indium monophosphide in No. 216, ordered Mg-for-In substitution (1 per 8 In sites), neutral In7MgP8 cell of symmetry F-43m, in tension along [111], other stresses relaxed by r2SCAN → In-P bond length (most elongated bond of this type) under a tensile strain of 20% 3.683 Å